{"compound": "rutile SnO2", "system": "pressurized to 8 GPa", "method": "PBE", "remark": "without LO-TO splitting", "top optical phonon [cm⁻¹]": 747, "experiment": "SnO2 (rutile, P42/mnm) at ambient pressure: highest zone-centre phonon = 782 cm⁻¹ (single crystal, B2g, Raman active)"}
{"compound": "AgAuO8Cl2", "space_group": "R3m", "method": "MACE-MPA-0+D3(BJ) (machine-learned potential)", "energy of formation [eV per atom]": 0.06}
{"compound": "CoRuGeSi", "space_group": "Pm", "method": "PET-OMat-S (machine-learned potential)", "lowest optical phonon at the zone centre (negative if imaginary) [cm⁻¹]": 107.0}
{"compound": "Pb2SSe", "system": "2D sheet", "method": "WC", "calculated band gap [eV]": 1.27}
{"compound": "Al3InO6", "space_group": "R3", "method": "TPSS", "mean electron mass [electron masses]": 0.35}
{"compound": "ZnCoSn2S4", "space_group": "P4/mmm", "method": "PET-OMat-S (machine-learned potential)", "volume [Å³ per atom]": 24.6}
{"compound": "GeSSe", "space_group": "I212121", "method": "LDA", "remark": "doubtful: it relaxed to a cell whose proportions differ from the given one's by over 8%", "lowest optical phonon at the zone centre (negative if imaginary) [cm⁻¹]": 48.09}
{"compound": "Sc2In3N5", "space_group": "R-3m", "method": "PET-OMAD-S+D3(BJ) (machine-learned potential)", "bulk modulus [GPa]": 192}